We ran HSE12s on Mn3HgTe4 (space group P1) (+1.5% uniaxial strain along [010]) and found that its theoretical bandgap energy is 1.90 eV.

When orthorhombic Li₂SiO₃ (dilithium metasilicate) (space group Cmc2₁) is calculated with HSE06, the theoretical bandgap energy is 7.20 eV.

When monoclinic Ca₄PSbBr₂ (space group P2/m) (at the lattice parameters of Ca₄PAsBr₂) is calculated with PBEsol, the theoretical bandgap energy is 0.55 eV.

When cubic Zn₂PtHf (space group Fm3̄m) is calculated with HSE06, the theoretical bandgap energy is 0.00 eV.

We ran DD-r2SCANH+SOC on orthorhombic InY₂SbO₇ (space group Ama2) and found that its theoretical bandgap energy is 5.52 eV. Measurements on InY2SbO7 (pyrochlore, Fd-3m) find an optical gap of 2.62 eV.

When orthorhombic AuRhIr₂Ba₂B₄ (space group C222) is calculated with PBEsol, the theoretical bandgap energy is 0.00 eV.

When monoclinic PtHgCl₆ (space group C2/m) (under uniaxial strain of -1.5% in the [001] direction) is calculated with rVV10, the theoretical bandgap energy is 1.13 eV.

When Al3Ga2N4P (space group Imm2) is calculated with HSE06, the theoretical bandgap energy is 0.72 eV.

We ran HSE06 on monoclinic SnPb₂Ba₃S₆ (space group C2) and found that its theoretical bandgap energy is 2.57 eV.

We ran MS2 on orthorhombic Ru₂V (space group Immm) (biaxially strained by -1.6% in the (100) plane) and found that its theoretical bandgap energy is 0.00 eV.

We ran HSE06 on CsMgSbBr6 (space group P312) (at 3 GPa) and found that its theoretical bandgap energy is 3.36 eV.

We ran HSE03 on tetragonal ZrS (zirconium monosulfide) (space group P4/nmm) (biaxially strained by +1% in the (001) plane) and found that its theoretical bandgap energy is 0.00 eV. Experimentally, unstrained ZrS (NaCl type, Fm-3m) has a band gap of 0 eV (a metal, no gap).

When tetragonal Ga₂In (space group I4/mmm) is calculated with HSEsol, the theoretical bandgap energy is 0.00 eV.

We ran GW (G₀W₀@r2SCAN) on calcium titanate-type magnesium aluminium oxide (under uniaxial strain of +1% in the [001] direction) and found that its theoretical bandgap energy is 8.21 eV.

We ran HISS on monoclinic ordered Cd₀.₂Mg₀.₆Zn₀.₂S₀.₄Te₀.₆ (space group Cm) (under biaxial strain of -2.4% in the (001) plane, other dimensions fixed) and found that its theoretical bandgap energy is 2.61 eV.

We ran r2SCAN-L on monoclinic ordered Sn₀.₃₇₅Si₀.₁₂₅Ge₀.₅ (space group Cm) and found that its theoretical bandgap energy is 0.00 eV.

We ran B1WC on orthorhombic Bi₂O₂S (bismuth oxysulphide) (space group Pnnm) (pressurized to 16 GPa) and found that its theoretical bandgap energy is 1.54 eV.

We ran HSE06 on SnO (space group Pmn21) (+0.75% shear strain between [100] and [010]) and found that its theoretical bandgap energy is 2.08 eV. Experimentally, unstrained SnO (P4/nmm) has a band gap of 0.7 eV (indirect, optical absorption).

We ran HSE06 on AgSb (space group Fm-3m) and found that its theoretical bandgap energy is 0.00 eV.

When trigonal VTi₃Hf₂N₆ (space group P3̄m1) is calculated with BEEF-vdW, the theoretical bandgap energy is 0.00 eV.

We ran PBEsol on tetragonal ScAgGeO₄ (space group I4̄) and found that its theoretical bandgap energy is 1.72 eV.

We ran HSE06 on scheelite LuNbO4 (space group I41/a) and found that its theoretical bandgap energy is 5.49 eV.

When ReNi5 (space group P-62m) is calculated with r²SCAN, the theoretical bandgap energy is 0.00 eV.

We ran HSE06+D3(BJ) on orthorhombic InPS₃ (space group Cmc2₁) and found that its theoretical bandgap energy is 0.81 eV.